Calculated properties

According to transition-state theory on optB88-vdW//r²SCAN+rVV10, aniline adsorbed on amorphous Si3N4 with 4.3 F and 4.3 NH per nm² (1.16 nm² cell) (remark: not checked against measurements; one patch of a glass that a learned potential made; the slab has a lower form) has a Arrhenius activation energy of molecular desorption (250 °C) of 0.85 eV, a log10 of the rate constant of molecular desorption in s⁻¹ (150 °C) of 8.2, a log10 of the rate constant of molecular desorption in s⁻¹ (250 °C) of 10.2, a log10 of the rate constant of molecular desorption in s⁻¹ (350 °C) of 11.5 and a log10 of the rate constant of molecular desorption in s⁻¹ (450 °C) of 12.4. At the transition-state theory on r²SCAN+rVV10 level, tricarbonyl(trimethylenemethane)ruthenium adsorbed on a full inhibitor layer of 1,2,4-triazole (bound by triazole + OH* → C2H2N3* + H2O; 3.4 per nm²) on amorphous SiO2 film surface with an areal OH density of 4.1/nm² (cell footprint 1.45 nm²) (remark: not checked against measurements; one patch of a glass that a learned potential made; the slab has a lower form; with estimated vibrations) shows a Arrhenius activation energy of molecular desorption (250 °C) of 0.49 eV, a log10 of the prefactor of molecular desorption in s⁻¹ (250 °C) of 17.6, a log10 of the rate constant of molecular desorption in s⁻¹ (150 °C) of 11.7 and a log10 of the rate constant of molecular desorption in s⁻¹ (250 °C) of 12.9.